ωB97X-D3(BJ) predicts that gaseous PbMe4 (name: tetramethyllead) has a Pb–C interatomic distance (central atom to ligand) of 2.208 Å, a minimum C-Pb-C angle of 109 ° and a largest C–Pb–C bond angle of 110 °.

PBE0-D3(BJ) predicts that gaseous PbEt has a Pb-C internuclear separation (center-ligand) of 2.290 Å, a partial charge on the central Pb from IAO population analysis of 0.28 e and a net atomic charge of the central lead atom by Bader partitioning of 0.38 e.